MS2 run on 3C-SiC in F-43m finished: calculated Eg = 1.67 eV; vs experimental value: band gap 2.36 eV (3C, 298 K)
LDA run on OPb in Pmn21, 2D slab, 1-layer slab (remark: doubtful) finished: cleavage energy Ecl = 0.33 J/m²
LDA run on PtS2Se2Sn in Pm, 2D slab, 1-layer slab (remark: doubtful) finished: electron affinity = 4.84 eV
PBE run on CsGa2RbS4 in C2 (remark: without LO-TO splitting) finished: highest phonon wavenumber at q = 0 (without LO–TO splitting) = 384 1/cm
PBEsol run on GaInO3 in R3c finished: GH = 75.59 GPa, isotropic Young's modulus in the Voigt–Reuss–Hill (VRH) scheme = 198.4 GPa, elastic modulus C11 = 325.3 GPa, elastic modulus C12 = 158.8 GPa, elastic modulus C13 = 104.5 GPa, elastic modulus C33 = 236.8 GPa
PBE run on beta-N4Si3(0001) slab, 4.4 Å thick film (remark: doubtful: it includes the strain energy of another functional's geometry) finished: surface energy per unit area = 2.83 J/m²; vs experimental value: N4Si3 (phase not stated): mean surface energy 1.8 J/m² (powder, clean, not oxidised)
LDA run on AsPS6V2 in Cm (remark: doubtful: it includes the strain energy of another functional's geometry) finished: formation enthalpy = -0.63 eV atom⁻¹
LDA run on AlIn4Sb5 in Cm, Pb_In defect (site 1 of 4), site fraction 1/12 (remark: doubtful: it includes the strain energy of another functional's geometry) finished: substitutional energy = 0.83 eV